Calculated properties

Calculations on Ca$_2$OS$_5$ (C2, #5) with BLYP (remark: doubtful: it includes the strain energy of another functional's geometry) yield a mixing energy relative to CaO$_3$ and CaS$_3$ in the Aea2 structure of 44.39 meV/atom.